First-principles data

- Hf6AlInP2 in Amm2, orthorhombic: MACE-MPA-0 (machine-learned potential) formation energy per atom -0.62 eV atom⁻¹
- Nb3B2 in P4/mbm, tetragonal, Cu on the Nb site (12-fold site), 1/18 substitution: r2SCAN density of states within about 0.4 eV of the Fermi energy 0.325 states/eV per atom
- Pt6CuSb in Fm-3m, cubic, Ge on the Sb site, 1/4 substitution: PBEsol substitution energy -0.48 eV
- HfCoNiGa(110) in F-43m, cubic, 6.3 Å thick: HSE06 (remark: doubtful: it includes the strain energy of another functional's geometry) γ_surf 2.14 J/m²
- Bi2Sb2S3Te3, Pb substituting for Bi in a sheet, 1 in 4: SCAN+rVV10 (remark: doubtful: it includes the strain energy of another functional's geometry) substitution energy -0.08 eV
- Ga2AlSb3 in P31m, trigonal, Pb on the Al site, 1/6 substitution: HSE06 computed maximum gap around the Fermi energy 0.407 eV, computed gap between the highest occupied and lowest unoccupied levels 0.000 eV
- Ta3Te4(0001) in P63/m, hexagonal, 5.3 Å thick: PBEsol density of states within about 0.2 eV of the Fermi energy 0.763 states/eV per atom
- rutile-type PdF2(001) in P42/mnm, tetragonal, 5.2 Å thick: PBEsol workfunction 5.60 eV
- La2RuZn3 in R-3m, rhombohedral, neutral Zn-on-La antisite defect, periodic cell with 24 atoms: r2SCAN average displacement of first-nearest-neighbor atoms away from the defect site -0.062 Å, largest displacement magnitude among host-lattice atoms 0.297 Å
- MgPtAu6 in C2/m, monoclinic, neutral Au-on-Pt antisite defect, 32-atom cell, μi = μi(pure element): HSE06 (remark: doubtful: it includes the strain energy of another functional's geometry) ΔEf 0.30 eV
- Zr2C in P-3m1, neutral C vacancy, 27-atom cell, C-rich: TM (remark: doubtful: it includes the strain energy of another functional's geometry) ΔEf 2.73 eV
- RbZnInAs2 in C2/m: r2SCAN hole conductivity effective mass (directional harmonic mean) 0.612 m₀
- MoCo8 in I4/mmm, tetragonal: PBEsol cell volume per atom 10.7 A^3/atom
- YNi4InAl2 in C2/m, monoclinic: r2SCAN cell volume per atom 15.6 A^3/atom
- Fe2Co2Al in R-3m, (0001) surface, 4.1 Å film: PBEsol workfunction 3.99 eV
- CaRhGa3 in I4mm, (100) surface, 8.4 Å film: PET-OMat-S (machine-learned potential) γ_surf 0.73 J/m²
- Mg7CdRh4 in Imma, orthorhombic, large pair separation: rMS-RPBEl (remark: doubtful: it includes the strain energy of another functional's geometry) energy of the pair relative to the two isolated defects 0.015 eV
- NbNi3 in R-3m, rhombohedral: EV93 computed band gap 0.00 eV
- K2Mo3As3 in P-6m2, hexagonal: LDA density of states within about 0.4 eV of the Fermi energy 0.533 states/eV per atom
- Pd3S2(10-11) in R32, rhombohedral, 4.4 Å thick: r2SCAN+SOC workfunction 4.89 eV
- sodalite-type Mg4P6N12S, Ag on the Mg site, 12.5% Ag doping: PBEsol net μ_spin per cell 1 μB, largest atomic spin magnetic moment 0.269 μB
- MgRh3In2(010) in Cmmm, orthorhombic, 13.4 Å thick: LDA computed band gap 0.00 eV
- Ti3Ni2Al in P4/mmm, tetragonal: HSE06 density of states within about 0.4 eV of the Fermi energy 0.703 states/eV per atom
- Y4In5Se3 in C2/m: PBEsol formation energy per atom -0.94 eV atom⁻¹